Computed values

When hexagonal LaMgAg (space group #189) is calculated with r²SCAN, the cell parameter a is 7.939 angstrom and the unit cell dimension c is 4.340 angstrom. As measured, LaMgAg (P-62m) has a = 7.853 Å (ZrNiAl type).
When an N atom (in C6H18HfMgN3O; bonded to 2 C and Hf; one of 2 alike) of the adsorbed product of the step Mg-O-H* + Hf(NMe2)4 → Mg-O-Hf(NMe2)3* + HNMe2 (earlier: MgCp2 binds at O-H and loses Cp as CpH, then H2O replaces the grafted group's Cp with OH, releasing CpH) on hydroxylated α-cristobalite SiO2(101) (single silanols, 4.9 OH/nm²) (adsorption density 0.61 nm⁻²) is calculated with HSE06 ΔSCF on r2SCAN+rVV10 geometries (remark: not checked against measurements; the product may have lower forms), the core-level shift (CLS) of N 1s referenced to the N atom with 2 C and one Hf as nearest neighbors in an isolated Hf(NMe2)4 molecule is 0.57 eV.
When gaseous OsOCl (name: chlorooxoosmium) is calculated with ωB97X-D3(BJ), the Os-O internuclear distance is 1.639 angstrom, the Os-Cl internuclear distance is 2.190 angstrom and the ∠Cl–Os–O is 140 °.
We ran RPBE//rev-vdW-DF2 on CH3C on the Mo/Si-terminated (110) surface of tetragonal MoSi2 (remark: the same calculation in rev-vdW-DF2 missed its lab check) and found that its ΔE_form (ref. CH4(g) and H2(g)) is 1.59 eV.
When the polar Pca2₁ phase of Hf0.5Zr0.5O2 with 6.25 cat.% Ce (film orientation (001), +2% biaxial strain, Hf15Zr15Ce2O64 simulation cell, one quasi-random structure) is calculated with r2SCAN+rVV10 (remark: not checked against measurements), the a-axis lattice constant is 5.376 angstrom, the lattice constant b is 5.168 angstrom and the c-axis length is 5.032 angstrom.
We ran transition-state theory on r2SCAN-D4//PBE0-D3(BJ) on the gas-phase reaction Ga(NEtMe)3 → Ga(NHMe)(NEtMe)2 + C2H4 (remark: not checked against measurements) and found that its common logarithm of the unimolecular rate coefficient in the high-pressure limit (s⁻¹), 200 °C is -15.1, its common logarithm of the unimolecular rate coefficient in the high-pressure limit (s⁻¹), 300 °C is -10.1 and its common logarithm of the unimolecular rate coefficient in the high-pressure limit (s⁻¹), 400 °C is -6.6.
When the gas-phase dissociative electron attachment e⁻ + AlMe3(NHMe2) → AlMe2(NHMe2)⁻ + CH3 is calculated with PBE0-D3(BJ)//ωB97X-D3(BJ) (remark: not checked against measurements), the thermochemical threshold at 0 K is 3.39 eV.
When a C atom (bonded to 2 C and S) of intact adsorbed PhSH on bare, unpassivated (100) TiN (adsorption density 0.86 nm⁻²) is calculated with r2SCAN ΔSCF on r2SCAN+rVV10 geometries (remark: not checked against measurements), the core-level C 1s binding-energy shift (relative to C bonded to 2 C and S in gaseous PhSH, after adding the adsorbate-free surface's work function) is -2.72 eV, the initial-state part of the C 1s shift (relative to C bonded to 2 C and S in gaseous PhSH, after adding the adsorbate-free surface's work function) is 0.51 eV and the final-state (screening) part of the C 1s shift (relative to C bonded to 2 C and S in gaseous PhSH, after adding the adsorbate-free surface's work function) is -3.23 eV.
When ZrCu2Cd (space group Fm-3m) (r2SCAN structure) is calculated with r2SCAN + SOC, the ρ₀ × λ, isotropic constant electron mean free path is 15.9 ×10⁻¹⁶ Ω m².
We ran harmonic transition-state theory on RPBE//rev-vdW-DF2 on the elementary step MoO2(NH)Br* → MoO2NBr* + H* on β-Mo2N(001) (Mo/N termination) and found that its log10(k_rev/s⁻¹) at 300 °C, per site at unit coverages is 1.8.
We ran RPBE-D3//r2SCAN+rVV10 on SiMe3(OH) adsorbed on fluorinated monoclinic HfO2(-111), with 18.3 F per nm² (coverage 0.76 per nm², intact) (remark: not checked against measurements; the surface is metastable, as it has a lower form; a bond of the surface opens) and found that its adsorption energy (negative if bound) is -1.11 eV.
When an O atom (bonded to 3 Hf at 2.03 to 2.57 Å and 1 Ti at 2.16 Å; 2.4 Å into the monoclinic HfO2(001) from the electrode's outer plane) in a stack of monoclinic HfO2(001) between TiN(111) electrodes is calculated with r2SCAN ΔSCF (remark: atoms' shifts narrowly missed their lab check; one small model of the interface; the shift's zero is unsure by a few tenths of an eV), the O 1s CLS vs. mean BE in m-HfO2(001) at 3–5.5 Å from the metal is -0.68 eV.
When hydroxylated wurtzite ZnO(0001) with 5.6 bridging OH per nm², after adsorbing 5.5 HF per nm² (1.08 nm² surface cell) is calculated with r2SCAN+rVV10 (remark: a rebuilt layer, which a real surface needn't reach; from a provisional projection; the polar slab has an unscreened field), the average F–Zn ICOHP of added F bonded to 1 Zn is -1.82 eV and the ICOBI bond index of the F–Zn bonds, averaged over added F with Zn coordination number 1 is 0.21.
When an O atom (bonded to 1 In and 3 Zn at 1.95 to 2.17 Å) in In-Zn-O in the amorphous phase (In:Zn at. ratio 1:3) (quenched structure 1, no defects) is calculated with r2SCAN with semicore states (remark: such values missed their lab check; a learned potential made the glass), the ¹⁷O quadrupole coupling C_Q (eQV_zz/h) is -1.32 MHz.
When the reaction O-H* + RuCp2 → O-Ru(C5H5)* + CpH (RuCp2 = bis(cyclopentadienyl)ruthenium) on Cu2O(100) slab with 5.6 bridge-bonded OH per nm² (native Cu oxide model) (1.43 nm² supercell) is calculated with HSE06-D3(BJ)//r2SCAN+rVV10 (remark: not checked against measurements), the reaction energy from the separated reactants to the adsorbed products is 0.87 eV, the ΔE_rxn (separated reactants → separated products) is 1.66 eV and the E_des of the gaseous product is 0.79 eV.
We ran r2SCAN ΔSCF on r2SCAN+rVV10 geometries on an F atom (bonded to W, and to Al of the surface; F-W 2.09 Å, F-surface Al 1.80 Å) of intact adsorbed WF6 on bare α-Al2O3(0001) (coverage 0.73 per nm²) (remark: not checked against measurements; partly dissociated, with a bond stretched by over 18%; at best metastable, as a reacted form is lower; a bond of the surface opens) and found that its F 1s CLS vs. W-bonded F in gas-phase WF6 is -1.74 eV, its initial-state F 1s chemical shift referenced to W-bonded F in the free WF6 molecule is -1.09 eV and its screening term in ΔE_B(F 1s) relative to W-bound F in WF6(g) is -0.65 eV.